compound, space group, system, theory, remark, result, lab value
AlMn, No. 221, +4.5% [110]/[001] shear strain, DFT-PBE, -, mean density of states in a window of roughly ±0.2 eV centred on E_F 0.959 states/eV per atom; mean magnitude of the group velocity on the Fermi surface 2.698 10⁵ m/s; spin polarisation in the vicinity of the Fermi level -82.31 %; maximum local spin moment 1.844 μ_B; E(ε) − E(0) 7.176 meV per atom; σ_shear 4.142 GPa, "unstrained AlMn (τ, P4/mmm): ordered moment = 1.94 μB (for Mn)"
HfCrC, P3m1, -, DFT-r2SCAN, -, mean density of states in a window of roughly ±0.2 eV centred on E_F 0.550 states/eV per atom; mean magnitude of the group velocity on the Fermi surface 3.003 10⁵ m/s; spin polarisation in the vicinity of the Fermi level -23.77 %; maximum local spin moment 1.915 μ_B, -
Lu6AuIn, Pm-3, -, DFT (LDA), -, mean density of states in a window of roughly ±0.2 eV centred on E_F 1.252 states/eV per atom, -
FePd2Pt, No. 225, at 6 GPa, WC, -, mean density of states in a window of roughly ±0.2 eV centred on E_F 0.817 states/eV per atom; mean magnitude of the group velocity on the Fermi surface 3.071 10⁵ m/s; spin polarisation in the vicinity of the Fermi level -17.19 %; maximum local spin moment 3.099 μ_B, -
As3CsSn4, No. 123, -, DFT-PBE, doubtful, mean density of states in a window of roughly ±0.2 eV centred on E_F 0.240 states/eV per atom, -
ZrTiVN3, P3m1, on the lattice of ZrTiNbN3, DFT-PBE, -, mean density of states in a window of roughly ±0.2 eV centred on E_F 0.582 states/eV per atom, -
fluorite-type CoSi2, Fm-3m, -1% biaxial strain in the (111) plane, DFT-r2SCAN, -, mean density of states in a window of roughly ±0.2 eV centred on E_F 0.317 states/eV per atom; mean magnitude of the group velocity on the Fermi surface 7.938 10⁵ m/s; mean in-plane stress σ_∥ (positive = tensile) -3.723 GPa, -
Ge7Sn, No. 8, -, DFT-PBEsol, doubtful, mean density of states in a window of roughly ±0.2 eV centred on E_F 0.035 states/eV per atom, -
B2 CoTi, No. 221, -, SCAN, -, mean density of states in a window of roughly ±0.2 eV centred on E_F 0.531 states/eV per atom; mean magnitude of the group velocity on the Fermi surface 4.508 10⁵ m/s; maximum local spin moment 1.385 μ_B, -
Au2P2Pb, No. 63, -, DFT-PBE, -, mean density of states in a window of roughly ±0.2 eV centred on E_F 0.323 states/eV per atom, -
Mo2NbP4Ta, No. 38, ε_biax = +3% in the (001) plane, DFT (LDA), -, mean density of states in a window of roughly ±0.2 eV centred on E_F 0.512 states/eV per atom, -
δ2-MoN, -, uniaxial strain ε = +1% along [1-100], DFT-PBEsol, -, mean density of states in a window of roughly ±0.2 eV centred on E_F 0.459 states/eV per atom; mean magnitude of the group velocity on the Fermi surface 7.033 10⁵ m/s, -
ZrTiWSi6, P2, -0.75% biaxial strain in the (001) plane, LAK, -, mean density of states in a window of roughly ±0.2 eV centred on E_F 0.224 states/eV per atom, -
rock-salt CSi, No. 225, -, DFT-PBE, -, mean density of states in a window of roughly ±0.2 eV centred on E_F 0.149 states/eV per atom; mean magnitude of the group velocity on the Fermi surface 5.076 10⁵ m/s, -
Al4C4Th, No. 87, -, DFT-PBEsol, -, mean density of states in a window of roughly ±0.2 eV centred on E_F 0.100 states/eV per atom; Voigt–Reuss–Hill shear modulus 104.8 GPa; E_VRH 260.8 GPa; elastic tensor component C11 313.2 GPa; elastic tensor component C12 95.92 GPa; elastic tensor component C13 82.38 GPa, -
CHfN4Zr4, No. 166, -, DFT (LDA), -, mean density of states in a window of roughly ±0.2 eV centred on E_F 0.301 states/eV per atom, -
FeNbO4, I-4m2, -, DFT-PBE, not the ground state; doubtful, mean density of states in a window of roughly ±0.2 eV centred on E_F 0.266 states/eV per atom; spin polarisation in the vicinity of the Fermi level -30.41 %, -
MnFePtNi5, P4/mmm, -3% biaxial strain in the (100) plane, DFT-PBEsol, -, mean density of states in a window of roughly ±0.2 eV centred on E_F 0.856 states/eV per atom; spin polarisation in the vicinity of the Fermi level -26.97 %; maximum local spin moment 3.206 μ_B; E(ε) − E(0) 20.96 meV per atom; mean in-plane stress σ_∥ (positive = tensile) -10.15 GPa, -
Mn6PdRu, No. 187, ε_biax = +0.75% in the (0001) plane, DFT-PBEsol, -, mean density of states in a window of roughly ±0.2 eV centred on E_F 1.100 states/eV per atom; E(ε) − E(0) 2.181 meV per atom; mean in-plane stress σ_∥ (positive = tensile) 3.846 GPa, -
CsCl-type MgSc, -, uniaxial strain ε = -2% along [110], r2SCAN+rVV10, -, mean density of states in a window of roughly ±0.2 eV centred on E_F 1.076 states/eV per atom; mean magnitude of the group velocity on the Fermi surface 3.473 10⁵ m/s; E(ε) − E(0) 2.112 meV per atom; applied uniaxial stress (σ > 0 for tension) -1.430 GPa, -
Fe2NiRu, No. 166, same cell size and shape as Fe2CoNi, vdW-DF-cx, -, mean density of states in a window of roughly ±0.2 eV centred on E_F 1.381 states/eV per atom; mean magnitude of the group velocity on the Fermi surface 2.881 10⁵ m/s; spin polarisation in the vicinity of the Fermi level 4.50 %; maximum local spin moment 1.500 μ_B, -
AuPtSi2, No. 11, -, DFT (LDA), -, mean density of states in a window of roughly ±0.2 eV centred on E_F 0.309 states/eV per atom, -
CrB-type GeY, -, -, DFT-PBE, -, mean density of states in a window of roughly ±0.2 eV centred on E_F 0.507 states/eV per atom; mean magnitude of the group velocity on the Fermi surface 4.571 10⁵ m/s, -
AuIn2Ni3, No. 107, -, DFT-r2SCAN, -, mean density of states in a window of roughly ±0.2 eV centred on E_F 0.625 states/eV per atom, -
N2SiZn, No. 187, at 12 GPa, PBE+D4, -, mean density of states in a window of roughly ±0.2 eV centred on E_F 0.252 states/eV per atom; mean magnitude of the group velocity on the Fermi surface 5.431 10⁵ m/s, -
PtSSe, No. 12, uniaxial strain ε = -1% along [001], PBE+D3(BJ), doubtful, mean density of states in a window of roughly ±0.2 eV centred on E_F 0.133 states/eV per atom, -
AsNi, No. 216, -, DFT-r2SCAN, -, mean density of states in a window of roughly ±0.2 eV centred on E_F 0.753 states/eV per atom; mean magnitude of the group velocity on the Fermi surface 7.021 10⁵ m/s, -
Al3Ru3Ti2, No. 115, "(100) in-plane biaxial strain of +1.6%, no out-of-plane cell relaxation", DFT-PBE, -, mean density of states in a window of roughly ±0.2 eV centred on E_F 0.516 states/eV per atom; E(ε) − E(0) 7.409 meV per atom; mean in-plane stress σ_∥ (positive = tensile) 5.262 GPa, -
NaCl-type CdTe, -, -, optB86b-vdW, -, mean density of states in a window of roughly ±0.2 eV centred on E_F 0.432 states/eV per atom; mean magnitude of the group velocity on the Fermi surface 5.855 10⁵ m/s, -
Sn2SbVO6, Pmm2, -, DFT-r2SCAN, -, mean density of states in a window of roughly ±0.2 eV centred on E_F 0.210 states/eV per atom; spin polarisation in the vicinity of the Fermi level 73.92 %; maximum local spin moment 0.721 μ_B, -
CaTiCd4Sb4, P2/m, -2.4% uniaxial strain along [010], DFT-PBE, -, mean density of states in a window of roughly ±0.2 eV centred on E_F 0.369 states/eV per atom; spin polarisation in the vicinity of the Fermi level 81.73 %; maximum local spin moment 1.868 μ_B, -
GaAl3S4, I-42m, at 2.5 GPa, DFT-r2SCAN, -, mean density of states in a window of roughly ±0.2 eV centred on E_F 0.062 states/eV per atom, -